formula & symmetry & case & method & remark & formation energy [eV per atom] \\
\hline
Ta-W-Mo compound TaW2Mo & Immm, #71 & - & PET-OMat-S (machine-learned potential) & - & -0.11 \\
Ga3InAs2Sb2 & Cmm2, #35 & - & r²SCAN+SOC & - & -0.29 \\
La-Ir-Pt compound La8IrPt5 & I-4, #82 & - & r²SCAN+rVV10 & - & -1.03 \\
Bi3SbS2Se2Te2 & Pm, #6 & - & r²SCAN-L & doubtful: it includes the strain energy of another functional's geometry & -0.32 \\
cesium bismuth fluoride (CsBi2F7) & Cmmm, #65 & - & OFR2 & doubtful: it includes the strain energy of another functional's geometry & -2.49 \\
Ni-Ag-Al compound NiAg7Al8 & Pm-3m, #221 & - & DFT (LDA) & - & -0.09 \\
calcium yttrium hafnium arsenide (Ca3YHf2As6) & C2/m, #12 & - & MS0 & doubtful: it includes the strain energy of another functional's geometry & -1.22 \\
SrBaSe2O8 & R-3, #148 & - & r²SCAN+D3(BJ)-ATM & doubtful: it includes the strain energy of another functional's geometry & -1.85 \\
Hf-Fe-Rh-Al compound HfFeRhAl & F-43m, #216 & - & DFT (LDA) & doubtful: it includes the strain energy of another functional's geometry & -0.78 \\
SrH2F4 & Fddd, #70 & - & SevenNet-l3i5 (machine-learned potential) & - & -2.67 \\
φ-Al10Mn3 & - & - & DFT (LDA) & doubtful: it includes the strain energy of another functional's geometry & -0.25 \\
aluminum thiophosphate (AlPS4) & C2/m, #12 & - & DFT (LDA) & doubtful: it includes the strain energy of another functional's geometry & -0.68 \\
titanium silicide (Ti3Si2) & P4/mbm, #127 & - & SG4 & - & -0.89 \\
tantalum tungsten molybdenum sulfide (Ta2WMoS8) & P-6m2, #187 & - & DFT (LDA) & doubtful: it includes the strain energy of another functional's geometry & -1.13 \\
Ti-Pd-Cu-In compound TiPdCuIn & F-43m, #216 & - & MACE-MPA-0 (machine-learned potential) & - & -0.35 \\
Au2SbF8 & C2/m & sheet, 1 layer & rev-vdW-DF2 & - & -1.45 \\
Bi2SbAs5Te6 & Pm & - & DFT-HSE06 & - & -0.01 \\
silver indium gallium telluride (Ag2InGaTe4) & I-42m, #121 & - & r²SCAN+D3(BJ)-ATM & doubtful: it includes the strain energy of another functional's geometry & -0.31 \\
Mo-W-Pt-Cu compound MoWPt6Cu4 & I4/mmm, #139 & - & optPBE-vdW & - & -0.23 \\
Mn-Ni compound MnNi3 & I4/mmm, #139 & - & vdW-DF2 & not the ground state; doubtful: it includes the strain energy of another functional's geometry & 0.01 \\
calcium tin oxide (CaSn2O3) & Pnma, #62 & - & TPSS & doubtful: it includes the strain energy of another functional's geometry & -1.94 \\
Ba-Ni-Cu compound BaNiCu2 & R3m, #160 & - & MS0 & doubtful: it includes the strain energy of another functional's geometry & 0.00 \\
VGe3O8 & Immm & - & DFT-r2SCAN & - & -2.06 \\
tantalum molybdenum telluride (TaMoTe4) & Pmn21, #31 & 2D sheet, 1 monolayer & MS-PBEl & doubtful: it includes the strain energy of another functional's geometry & -0.33 \\
Ga3SiCP2N & Pm, #6 & - & DFT-r2SCAN & - & -0.25 \\
Ti-Nb-Mo-Al compound TiNbMoAl2 & P-1, #2 & - & DFT-PBEsol & - & -0.24 \\
Y-Ag-Al compound Y4AgAl3 & P4/mmm, #123 & - & PET-MAD-S 1.6 (machine-learned potential) & - & -0.43 \\
Cu-Sn compound Cu5Sn & R32, #155 & - & DFT (LDA) & - & 0.02 \\
Hg2Ag4Ge2TeS3Se4 & P1, #1 & - & vdW-DF-cx & doubtful: it includes the strain energy of another functional's geometry & -0.19 \\
cadmium tin lead phosphide (Cd2SnPbP4) & I-4, #82 & - & MS1 & - & 0.01 \\
CdCuCsSeS & C2/m, #12 & - & DFT-r2SCAN & - & -0.87 \\
Ta-Mo compound Ta4Mo3 & C2/m, #12 & - & DFT-PBEsol & - & -0.17 \\